DFT results

## the reaction CpH* → (Cp)* + H* on Si-terminated ZrSi2(021) (axes c < a < b)
harmonic transition-state theory on rev-vdW-DF2 results
remark: this method missed its lab check on barriers
log10(kf/s⁻¹) at 200 °C: 4.5
log10(kf/s⁻¹) at 300 °C: 6.2
log10(kf/s⁻¹) at 400 °C: 7.3
log10 of the reverse rate constant in s⁻¹ at 300 °C, per site at unit coverages: 4.1
log10 of the reactive sticking coefficient at 300 °C: -0.1

## diamond cubic silicon, carbon interstitial defect complexed with a substitutional boron dopant, charge 0, C2v symmetry, local vibrational mode: the 2nd highest of 4
HSE06 at r2SCAN's lattice results
harmonic mode frequency ω (64-site supercell, Brillouin zone sampled at one point): 807 cm-1

## the aqueous cleavage of the Si-O bond of Si(NH2)(OH)2-OSiH3 (a cluster model of silicon oxynitride) by HF2⁻, 3 further explicit waters, etchant at 1 mol/L, a second alternative to the lowest path found, associative path
ωB97M-V/SMD//B3LYP-D4 results
remark: this method missed its lab check
Gibbs energy of activation at 25 °C taken as the largest increase from the reactants or any preceding minimum: 72.8 kJ mol⁻¹

## CH3CH(CH3)NCH2* → CH3CH(CH3)NCH* + H* on Ni(111)
rev-vdW-DF2 results
remark: this method missed its lab check
activation energy (Ea) relative to the adsorbed reactant state: 0.23 eV
energy of the activated complex relative to the reactant in the gas phase: -1.25 eV

## ZrO2 (space group Pca21), Ru on Zr's site
DFT (r2SCAN) results
remark: the spin is unsure
N_unpaired (q = +4): 0.0
N_unpaired (q = +3): 1
N_unpaired (q = +2): 2
N_unpaired (q = +1): 3
N_unpaired (q = 0): 2
N_unpaired (q = -1): 1

## gaseous Mo(CO)3(NH3)⁺, doublet, cation of: amminetricarbonylmolybdenum
ωB97X-D3(BJ) results
max. bond angle C-Mo-N: 172 °

## pristine TiN(100), Mo(C6H6)2 adsorbed, in-plane cell area 1.16 nm²
r2SCAN+rVV10 results
minimum interatomic distance between C of the adsorbed molecule and Ti of the substrate surface: 3.10 Å
net QTAIM (Bader) charge of the adsorbed species: -0.06 e

## bond scission of adsorbed Mo(CO)2 that gives Mo(CO)* and CO* on the Si-terminated (110) surface of Mo3Si
harmonic transition-state theory on optB88-vdW//rev-vdW-DF2 results
remark: the same calculation in rev-vdW-DF2 missed its lab check on barriers; no saddle, as the path falls straight to the products
log10(kf/s⁻¹) at 200 °C: 7.8
log10(kf/s⁻¹) at 300 °C: 8.6
log10(kf/s⁻¹) at 400 °C: 9.1
log10 of the reverse rate constant in s⁻¹ at 300 °C, per site at unit coverages: 9.3